Simulation summary

Ir2CuZn (#99) by hybrid DFT (HSE06) → density of states within about 0.2 eV of the Fermi energy 0.458 states/eV per atom, average Fermi velocity 5.022 10⁵ m/s, G_VRH 100.7 GPa, Young's modulus (Voigt–Reuss–Hill average) 258.1 GPa, elastic constant C11 417.4 GPa, elastic constant C12 101.4 GPa
Mg2YAg (F-43m) by DFT (PBEsol) → density of states within about 0.2 eV of the Fermi energy 0.599 states/eV per atom, average Fermi velocity 4.122 10⁵ m/s, G_VRH 25.48 GPa, Young's modulus (Voigt–Reuss–Hill average) 66.42 GPa, elastic constant C11 74.00 GPa, elastic constant C12 47.51 GPa